Within rev-vdW-DF2//r2SCAN+rVV10, 1,3-dimethylimidazol-2-ylidene adsorbed on pristine TiN(100) (1.16 nm² surface unit cell) (remark: not checked against measurements) is found to have an adsorption energy for molecular (undissociated) adsorption, negative if favorable of -1.41 eV.